Relaxed structures from a DFT study of SiH3 adsorbed on Ni/Si-terminated NiSi(111) precovered with 8.6 CO per nm²

They can include metastable forms and reference structures, such as a clean host or a free molecule. Learned potentials proposed many of the starting structures, and made any amorphous part.

A slab (C10H3Ni42O10Si49), relaxed in rev-vdW-DF2 with the first 51 atoms held:
114
Lattice="12.2077 0 0 -3.6401 9.4845 0 0 0 25" pbc="T T F"
Si 10.925 0.632 6
Si 5.643 3.794 6
Si 0.36 6.955 6
Ni 10.224 2.833 6.214
Ni 4.942 5.995 6.214
Ni -0.341 9.156 6.214
Si 5.426 0.475 6.349
Si 0.144 3.637 6.349
Si 7.069 6.798 6.349
Si 1.746 1.488 6.425
Si 8.671 4.65 6.425
Si 3.389 7.811 6.425
Ni 3.874 2.291 6.56
Ni -1.409 5.453 6.56
Ni 5.516 8.614 6.56
Si 8.455 1.331 6.774
Si 3.172 4.492 6.774
Si -2.11 7.654 6.774
Ni 6.365 2.25 7.511
Ni 1.083 5.412 7.511
Ni 8.008 8.573 7.511
Ni -0.119 1.743 7.78
Ni 6.806 4.905 7.78
Ni 1.523 8.066 7.78
Si 9.998 2.662 8.517
Si 4.716 5.824 8.517
Si -0.567 8.985 8.517
Ni 2.372 1.702 8.731
Ni 9.297 4.863 8.731
Ni 4.015 8.025 8.731
Si 6.102 0.357 8.942
Si 4.499 2.505 8.866
Si 0.82 3.518 8.942
Si -0.783 5.667 8.866
Si 7.745 6.68 8.942
Si 6.142 8.828 8.866
Ni 8.229 1.16 9.077
Ni 2.947 4.321 9.077
Ni -2.336 7.483 9.077
Si 0.603 0.2 9.291
Si 7.528 3.361 9.291
Si 2.246 6.522 9.291
Ni 10.721 1.119 10.028
Ni 5.438 4.28 10.028
Ni 0.156 7.441 10.028
Ni 4.236 0.612 10.296
Ni -1.046 3.773 10.296
Ni 5.879 6.934 10.296
Si 2.147 1.531 11.033
Si 9.072 4.692 11.033
Si 3.789 7.854 11.033
Ni 1.421 3.713 11.203
Ni 8.38 6.871 11.195
Ni 6.679 0.588 11.266
Si 8.834 1.389 11.336
Si 3.562 4.527 11.391
Si -1.696 7.719 11.378
Si 6.882 8.708 11.425
Si 5.16 2.41 11.488
Ni 2.032 6.315 11.544
Ni 7.286 3.198 11.63
Si -0.074 5.516 11.555
Ni 0.401 0.015 11.655
Si 1.326 8.536 11.839
Si -0.313 2.245 11.854
Si 6.562 5.419 11.866
Ni 2.876 0.018 12.6
Ni 9.733 3.113 12.578
Ni 4.44 6.313 12.587
Ni 4.984 8.936 12.598
Ni 3.29 2.681 12.822
Ni -1.996 5.801 12.792
Si 1.232 3.543 13.549
Si 8.201 6.654 13.507
Si 6.435 0.379 13.591
Si 2.463 6.669 13.825
Si 1.004 0.48 13.941
Si 9.522 1.151 13.854
Ni 5.823 2.619 13.884
Si 7.914 3.838 13.857
Si -1.063 7.573 13.907
Ni 7.457 8.853 13.866
Si 4.215 4.391 13.976
Ni -0.619 2.119 14.235
Ni 0.282 5.695 14.15
Ni 1.094 8.455 14.203
Si -1.526 4.259 14.339
Ni 6.279 5.465 14.266
Si 5.403 7.577 14.275
Si 3.84 1.194 14.425
C 8.048 0.137 14.493
C 3.17 5.451 15.259
C -1.998 8.6 15.288
O 4.613 8.569 15.433
C 9.158 4.195 15.536
C 6.312 2.401 15.584
C 7.388 8.653 15.641
C 0.179 5.585 15.947
C -0.746 2.17 16.028
C 1.409 8.403 15.967
C 6.239 5.517 16.064
O 3.099 5.537 16.452
O -1.998 8.51 16.485
Si 3.208 1.83 16.635
H 1.733 2.005 16.682
O 6.612 2.194 16.677
O 8.873 4.295 16.684
O 7.391 8.52 16.784
H 3.851 3.152 16.874
O 0.133 5.472 17.089
O 1.721 8.356 17.07
O 11.333 2.195 17.169
O 6.151 5.581 17.205
H 3.647 0.86 17.672

A slab (C10H3Ni42O10Si49), relaxed in rev-vdW-DF2 with the first 51 atoms held:
114
Lattice="12.2077 0 0 -3.6401 9.4845 0 0 0 25" pbc="T T F"
Si 10.925 0.632 6
Si 5.643 3.794 6
Si 0.36 6.955 6
Ni 10.224 2.833 6.214
Ni 4.942 5.995 6.214
Ni -0.341 9.156 6.214
Si 5.426 0.475 6.349
Si 0.144 3.637 6.349
Si 7.069 6.798 6.349
Si 1.746 1.488 6.425
Si 8.671 4.65 6.425
Si 3.389 7.811 6.425
Ni 3.874 2.291 6.56
Ni -1.409 5.453 6.56
Ni 5.516 8.614 6.56
Si 8.455 1.331 6.774
Si 3.172 4.492 6.774
Si -2.11 7.654 6.774
Ni 6.365 2.25 7.511
Ni 1.083 5.412 7.511
Ni 8.008 8.573 7.511
Ni -0.119 1.743 7.78
Ni 6.806 4.905 7.78
Ni 1.523 8.066 7.78
Si 9.998 2.662 8.517
Si 4.716 5.824 8.517
Si -0.567 8.985 8.517
Ni 2.372 1.702 8.731
Ni 9.297 4.863 8.731
Ni 4.015 8.025 8.731
Si 6.102 0.357 8.942
Si 4.499 2.505 8.866
Si 0.82 3.518 8.942
Si -0.783 5.667 8.866
Si 7.745 6.68 8.942
Si 6.142 8.828 8.866
Ni 8.229 1.16 9.077
Ni 2.947 4.321 9.077
Ni -2.336 7.483 9.077
Si 0.603 0.2 9.291
Si 7.528 3.361 9.291
Si 2.246 6.522 9.291
Ni 10.721 1.119 10.028
Ni 5.438 4.28 10.028
Ni 0.156 7.441 10.028
Ni 4.236 0.612 10.296
Ni -1.046 3.773 10.296
Ni 5.879 6.934 10.296
Si 2.147 1.531 11.033
Si 9.072 4.692 11.033
Si 3.789 7.854 11.033
Ni 1.425 3.716 11.193
Ni 8.376 6.872 11.193
Ni 6.681 0.589 11.267
Si 8.836 1.389 11.337
Si 3.563 4.536 11.385
Si -1.703 7.718 11.37
Si 6.882 8.71 11.428
Si 5.165 2.411 11.486
Si -0.071 5.516 11.546
Ni 7.288 3.199 11.63
Ni 2.03 6.323 11.561
Ni 0.401 0.017 11.663
Si 1.325 8.546 11.847
Si -0.306 2.244 11.855
Si 6.562 5.419 11.867
Ni 2.87 0.014 12.602
Ni 9.736 3.111 12.578
Ni 4.441 6.319 12.588
Ni 4.982 8.94 12.601
Ni 3.298 2.685 12.8
Ni -1.993 5.785 12.782
Si 1.246 3.537 13.537
Si 8.202 6.651 13.503
Si 6.435 0.394 13.598
Si 9.528 1.156 13.858
Ni 5.808 2.628 13.898
Si 7.918 3.838 13.858
Si 2.472 6.698 13.852
Si -1.038 7.552 13.862
Ni 7.452 8.852 13.875
Si 1.017 0.431 13.986
Si 4.212 4.397 13.96
Ni 0.305 5.686 14.13
Ni -0.598 2.109 14.233
Ni 1.081 8.488 14.219
Si -1.51 4.251 14.335
Ni 6.282 5.463 14.264
Si 5.4 7.576 14.276
Si 3.753 1.214 14.441
C 8.052 0.14 14.492
C 3.184 5.453 15.263
C -2.049 8.437 15.271
O 4.608 8.572 15.433
C 9.178 4.189 15.54
C 6.332 2.397 15.585
C 7.346 8.69 15.652
C 0.203 5.597 15.928
C -0.637 2.177 16.028
C 1.29 8.509 15.998
C 6.252 5.519 16.063
H 2.017 2.966 16.36
O -2.12 8.2 16.443
O 3.133 5.51 16.459
Si 3.023 1.894 16.611
O 6.683 2.192 16.663
O 8.9 4.288 16.688
O 7.341 8.591 16.798
O 0.157 5.505 17.072
O 1.499 8.545 17.126
O -0.672 2.215 17.175
O 6.18 5.579 17.204
H 2.408 0.794 17.402
H 4.164 2.482 17.365

A slab (C10H3Ni42O10Si49), relaxed in rev-vdW-DF2 with the first 51 atoms held:
114
Lattice="12.2077 0 0 -3.6401 9.4845 0 0 0 25" pbc="T T F"
Si 10.925 0.632 6
Si 5.643 3.794 6
Si 0.36 6.955 6
Ni 10.224 2.833 6.214
Ni 4.942 5.995 6.214
Ni -0.341 9.156 6.214
Si 5.426 0.475 6.349
Si 0.144 3.637 6.349
Si 7.069 6.798 6.349
Si 1.746 1.488 6.425
Si 8.671 4.65 6.425
Si 3.389 7.811 6.425
Ni 3.874 2.291 6.56
Ni -1.409 5.453 6.56
Ni 5.516 8.614 6.56
Si 8.455 1.331 6.774
Si 3.172 4.492 6.774
Si -2.11 7.654 6.774
Ni 6.365 2.25 7.511
Ni 1.083 5.412 7.511
Ni 8.008 8.573 7.511
Ni -0.119 1.743 7.78
Ni 6.806 4.905 7.78
Ni 1.523 8.066 7.78
Si 9.998 2.662 8.517
Si 4.716 5.824 8.517
Si -0.567 8.985 8.517
Ni 2.372 1.702 8.731
Ni 9.297 4.863 8.731
Ni 4.015 8.025 8.731
Si 6.102 0.357 8.942
Si 4.499 2.505 8.866
Si 0.82 3.518 8.942
Si -0.783 5.667 8.866
Si 7.745 6.68 8.942
Si 6.142 8.828 8.866
Ni 8.229 1.16 9.077
Ni 2.947 4.321 9.077
Ni -2.336 7.483 9.077
Si 0.603 0.2 9.291
Si 7.528 3.361 9.291
Si 2.246 6.522 9.291
Ni 10.721 1.119 10.028
Ni 5.438 4.28 10.028
Ni 0.156 7.441 10.028
Ni 4.236 0.612 10.296
Ni -1.046 3.773 10.296
Ni 5.879 6.934 10.296
Si 2.147 1.531 11.033
Si 9.072 4.692 11.033
Si 3.789 7.854 11.033
Ni 1.437 3.713 11.189
Ni 6.668 0.583 11.281
Si 8.827 1.38 11.33
Ni 8.351 6.896 11.322
Si 3.573 4.532 11.39
Si -1.698 7.691 11.385
Si 6.855 8.726 11.411
Si 5.157 2.402 11.494
Si -0.044 5.519 11.514
Ni 0.391 0.012 11.607
Ni 7.279 3.189 11.625
Ni 2.043 6.319 11.558
Si 1.32 8.533 11.847
Si -0.309 2.241 11.851
Si 6.561 5.409 11.878
Ni 9.723 3.101 12.557
Ni 4.449 6.316 12.604
Ni 4.965 8.947 12.609
Ni -0.774 9.471 12.613
Ni -1.96 5.742 12.685
Ni 3.291 2.669 12.821
Si 1.244 3.559 13.524
Si 6.436 0.358 13.632
Si 8.296 6.603 13.729
Si 0.997 0.568 13.806
Ni 7.487 8.904 13.81
Si 9.518 1.174 13.857
Ni 5.771 2.59 13.929
Si 7.877 3.771 13.852
Si 2.474 6.669 13.862
Si -1.075 7.571 13.902
Si 4.226 4.388 13.965
Ni 0.294 5.692 14.102
Ni -0.625 2.171 14.23
Ni 1.066 8.443 14.235
Si -1.561 4.28 14.311
Ni 6.306 5.453 14.28
Si 5.472 7.58 14.262
C 8.068 0.129 14.513
Si 3.699 1.155 14.45
C -2.587 7.215 15.13
C 3.192 5.41 15.273
O 4.675 8.555 15.435
C 9.138 4.107 15.524
C 6.198 2.378 15.647
C 7.448 8.839 15.596
C 0.201 5.543 15.896
C -0.66 2.267 16.023
C 1.326 8.429 16.007
C 6.274 5.535 16.081
O -2.554 7.083 16.326
O 3.131 5.447 16.469
Si 2.835 1.506 16.629
H 2.073 2.789 16.604
O 6.499 2.195 16.743
O 8.865 4.124 16.677
O 7.437 8.814 16.746
H 1.952 0.372 17.036
O 0.182 5.434 17.039
O 1.576 8.412 17.127
O -0.707 2.343 17.167
O 6.227 5.639 17.22
H 3.963 1.624 17.595

A slab (C10Ni42O10Si48), relaxed in rev-vdW-DF2 with the first 51 atoms held:
110
Lattice="12.2077 0 0 -3.6401 9.4845 0 0 0 25" pbc="T T F"
Si 10.925 0.632 6
Si 5.643 3.794 6
Si 0.36 6.955 6
Ni 10.224 2.833 6.214
Ni 4.942 5.995 6.214
Ni -0.341 9.156 6.214
Si 5.426 0.475 6.349
Si 0.144 3.637 6.349
Si 7.069 6.798 6.349
Si 1.746 1.488 6.425
Si 8.671 4.65 6.425
Si 3.389 7.811 6.425
Ni 3.874 2.291 6.56
Ni -1.409 5.453 6.56
Ni 5.516 8.614 6.56
Si 8.455 1.331 6.774
Si 3.172 4.492 6.774
Si -2.11 7.654 6.774
Ni 6.365 2.25 7.511
Ni 1.083 5.412 7.511
Ni 8.008 8.573 7.511
Ni -0.119 1.743 7.78
Ni 6.806 4.905 7.78
Ni 1.523 8.066 7.78
Si 9.998 2.662 8.517
Si 4.716 5.824 8.517
Si -0.567 8.985 8.517
Ni 2.372 1.702 8.731
Ni 9.297 4.863 8.731
Ni 4.015 8.025 8.731
Si 6.102 0.357 8.942
Si 4.499 2.505 8.866
Si 0.82 3.518 8.942
Si -0.783 5.667 8.866
Si 7.745 6.68 8.942
Si 6.142 8.828 8.866
Ni 8.229 1.16 9.077
Ni 2.947 4.321 9.077
Ni -2.336 7.483 9.077
Si 0.603 0.2 9.291
Si 7.528 3.361 9.291
Si 2.246 6.522 9.291
Ni 10.721 1.119 10.028
Ni 5.438 4.28 10.028
Ni 0.156 7.441 10.028
Ni 4.236 0.612 10.296
Ni -1.046 3.773 10.296
Ni 5.879 6.934 10.296
Si 2.147 1.531 11.033
Si 9.072 4.692 11.033
Si 3.789 7.854 11.033
Ni 1.429 3.72 11.184
Ni 8.372 6.874 11.196
Ni 6.688 0.59 11.256
Si 8.84 1.391 11.34
Si 3.561 4.533 11.386
Si -1.712 7.711 11.359
Si 6.873 8.711 11.435
Si 5.168 2.398 11.513
Si -0.08 5.518 11.546
Ni 0.388 0.017 11.639
Ni 7.291 3.199 11.621
Ni 2.024 6.326 11.572
Si -0.305 2.247 11.849
Si 1.341 8.556 11.848
Si 6.569 5.417 11.865
Ni -0.757 9.478 12.546
Ni 9.737 3.114 12.581
Ni 4.444 6.318 12.588
Ni 4.975 8.951 12.608
Ni 3.305 2.657 12.819
Ni -1.998 5.809 12.799
Si 1.251 3.55 13.513
Si 8.201 6.659 13.512
Si 6.439 0.422 13.617
Si 9.541 1.161 13.873
Ni 5.828 2.666 13.893
Si 7.909 3.789 13.873
Si 4.224 4.387 13.938
Si 2.499 6.691 13.88
Si -1.029 7.586 13.874
Ni 7.483 8.87 13.885
Si 1.054 0.461 13.963
Ni 0.318 5.699 14.105
Ni -0.577 2.12 14.221
Ni 1.094 8.48 14.194
Si -1.522 4.259 14.34
Ni 6.298 5.451 14.258
Si 5.42 7.575 14.267
C 8.062 0.144 14.5
Si 3.472 1.176 14.549
C 3.186 5.385 15.269
C -1.984 8.499 15.32
O 4.626 8.565 15.429
C 6.005 2.38 15.646
C 9.169 4.118 15.555
C 7.37 8.711 15.66
C 0.206 5.627 15.904
C -0.43 2.205 16.009
C 1.279 8.564 15.981
C 6.28 5.526 16.056
O 3.11 5.363 16.463
O -2.073 8.325 16.494
O 8.894 4.138 16.708
O 6.193 2.202 16.767
O 7.363 8.618 16.806
O 0.148 5.575 17.049
O -0.279 2.264 17.145
O 1.48 8.616 17.108
O 6.237 5.604 17.198
